Calculated properties

Formula	Case	Functional	Remark	Ground-state partial charge on O from Bader analysis [e]	Bader charge of O with the core hole (hole charge included) [e]
(0001) face of wurtzite-structure ZnO after hydroxylation, carrying 5.6 OH bridges per nm²	surface O atom (bonded to Zn, and to C of the adsorbate; accepting an H bond from O; 0.6 Å above the adsorbate-free surface's top heavy atom) beside intact adsorbed acetylacetone (enol), adsorbate coverage of 0.92 per nm²	r2SCAN on r2SCAN+rVV10 geometries	the slab has an unscreened polarization field; at best metastable, as a reacted form is lower; a bond of the surface opens	-1.26	-0.74